Relaxed structures from a DFT study of the aqueous oxidation of the Si-Si bond of SiH3-SiH3 (a cluster model of silicon) by HO2⁻; 6 further explicit waters, multistep oxidation

They can include metastable forms and fragments. Learned potentials proposed many of the starting structures.

The reactants' complex (19 H, 8 O and 2 Si atoms, charge -1, singlet), relaxed in B3LYP-D4 in a continuum of water:
29
pbc="F F F"
Si -1.917 0.818 -2.178
Si -1.4 -1.408 -1.64
O 0.322 1.329 0.711
O 1.258 1.369 1.836
O 2.743 -1.65 -0.65
O 1.962 -1.279 1.999
O -1.716 0.058 1.681
O 1.982 0.878 -1.23
O -0.343 3.843 0.345
O -0.595 -2.3 2.364
H -2.475 1.55 -1.015
H -2.926 0.836 -3.272
H -0.705 1.533 -2.658
H -1.006 -2.132 -2.88
H -2.59 -2.089 -1.066
H -0.282 -1.501 -0.672
H 1.533 0.419 1.92
H 2.125 -2.261 -1.077
H 2.453 -0.746 -0.948
H 1.084 -1.716 2.109
H 2.239 -1.484 1.075
H -0.929 0.582 1.295
H -2.017 0.569 2.446
H 1.291 1.066 -0.505
H 1.516 1.008 -2.069
H -0.072 2.88 0.487
H 0.365 4.22 -0.196
H -1.066 -1.458 2.119
H -0.837 -2.932 1.671

The products' complex (19 H, 8 O and 2 Si atoms, charge -1, singlet), relaxed in B3LYP-D4 in a continuum of water:
29
pbc="F F F"
Si 0.86 1.835 -2.792
Si -1.184 -1.735 -1.972
O -0.541 -0.835 -0.792
O 0.378 1.456 -1.263
O -1.016 3.101 0.536
O 1.663 -1.67 0.539
O -1.515 -0.742 1.641
O 0.23 -2.454 2.86
O -0.09 1.439 2.635
O 2.107 1.042 0.939
H 1.702 0.755 -3.37
H -0.301 2.053 -3.694
H 1.65 3.088 -2.714
H -0.471 -3.037 -2.148
H -1.127 -1.032 -3.291
H -2.619 -2.066 -1.72
H -0.026 0.506 -1.084
H -0.56 2.588 -0.167
H -0.762 2.618 1.353
H 0.864 -1.419 0.002
H 1.28 -2.026 1.37
H -1.213 -0.78 0.678
H -2.483 -0.773 1.627
H -0.08 -3.37 2.818
H -0.511 -1.913 2.492
H 0.747 1.305 2.132
H -0.648 0.676 2.361
H 1.599 1.331 0.15
H 2.067 0.057 0.869

An intermediate (19 H, 8 O and 2 Si atoms, charge -1, singlet), relaxed in B3LYP-D4 in a continuum of water:
29
pbc="F F F"
Si -2.128 2.095 0.042
Si -1.107 2.816 -1.951
O -0.952 0.537 0.21
O -1.141 -0.408 -0.881
O -1.033 -2.818 0.514
O 1.44 -0.733 -1.77
O 2.275 -1.092 1.953
O 1.678 1.098 0.326
O 1.631 -2.942 -0.077
O -0.512 -0.902 2.512
H -3.024 3.377 0.055
H -1.493 2.393 1.37
H -3.281 1.15 -0.068
H -0.028 1.971 -2.538
H -2.131 3.002 -3.023
H -0.505 4.168 -1.736
H -0.233 -0.476 -1.28
H -1.187 -2.047 -0.081
H -0.917 -2.371 1.382
H 1.769 -0.024 -1.179
H 1.607 -1.562 -1.266
H 2.199 -0.263 1.431
H 2.168 -1.803 1.284
H 0.687 0.99 0.309
H 1.849 2.048 0.403
H 1.969 -3.832 -0.253
H 0.663 -3.043 0.124
H 0.465 -0.991 2.46
H -0.729 -0.336 1.729

An intermediate (19 H, 8 O and 2 Si atoms, charge -1, singlet), relaxed in B3LYP-D4 in a continuum of water:
29
pbc="F F F"
Si 3.073 -0.695 -1.918
Si 1.035 -1.832 -1.639
O 0.288 -0.432 -0.467
O 1.026 -0.266 0.773
O -2.384 -0.133 0.002
O -2.102 -0.279 2.755
O 0.242 2.011 -1.559
O -0.266 1.803 2.19
O -0.069 -2.094 2.461
O -1.858 2.672 0.026
H 4.218 -1.598 -1.592
H 3.246 -0.338 -3.359
H 3.29 0.563 -1.147
H -0.165 -1.428 -2.444
H 1.491 -2.934 -2.648
H 0.917 -2.774 -0.484
H 0.673 -1.001 1.343
H -1.422 -0.309 -0.173
H -2.44 0.843 -0.037
H -2.353 -0.306 1.8
H -1.496 0.497 2.775
H 0.294 1.087 -1.181
H 0.034 1.885 -2.497
H 0.25 1.141 1.676
H -0.841 2.227 1.518
H -0.866 -1.532 2.638
H -0.407 -2.872 1.992
H -2.276 3.526 -0.16
H -1.133 2.566 -0.644
